Computed values

Calculations on Ca2VN3 [Cmcm] with HSE06 yield a theoretical minimum direct band gap of 1.05 eV.
Calculations on KRaGaTe5 [I4/mcm] with HSE06 yield a theoretical minimum direct band gap of 1.04 eV.
With HSE06, we obtain for Cs4Ti2S7 [C2] a theoretical minimum direct band gap of 2.31 eV.
With HSE06, we obtain for SrSiOS2 [Cm] a theoretical minimum direct band gap of 5.16 eV.
With GGA-PBEsol, we obtain for MnSnAs2 [Pna2_1] a theoretical minimum direct band gap of 0.47 eV.
With HSE06, we obtain for Ba3Nb2O8 [C2/c] a theoretical minimum direct band gap of 6.21 eV, a theoretical density of 5.30 g cm⁻³ and a signed distance to the hull of all other phases (positive above) of 5 meV/atom.
With r2SCAN+rVV10, we obtain for yttrium(III) chloride [Pnma] a theoretical minimum direct band gap of 4.38 eV.
Calculations on Sr5Pb2S2I10 [P3m1] with HSE06 yield a theoretical minimum direct band gap of 2.21 eV.